DFT results

[r2SCAN+rVV10] hydroxylated β-Ga2O3(010), with 5.8 terminal OH and 5.8 bridging OH per nm², reaction OH* + H2S → SH* + H2O (surface group's replacement), 1.37 nm² cell: new Ga-S bond length in the product = 2.28 Å